## HPbSeBr (C2/m)
r2SCAN+rVV10 results
lattice constant a: 11.54 Å
lattice constant b: 4.338 Å
lattice constant c: 9.093 Å

## La<sub>4</sub>Ga<sub>3</sub>Sn (Pmm2, orthorhombic), Cd<sub>Ga</sub> defect (site 1 of 3), 1 in 12
r²SCAN results
lattice constant a: 4.327 Å
lattice constant b: 4.684 Å
lattice constant c: 11.65 Å
mean distance from the doped site to its 2 nearest neighbours: 2.790 Å
change in volume per atom: 0.830 %

## Fe<sub>4</sub>PtNi<sub>3</sub> (P4/mmm, tetragonal)
r²SCAN results
lattice constant a: 3.627 Å
lattice constant c: 7.226 Å

## In3AsSb2 (P3m1)
r²SCAN results
lattice constant a: 4.535 Å
lattice constant c: 22.22 Å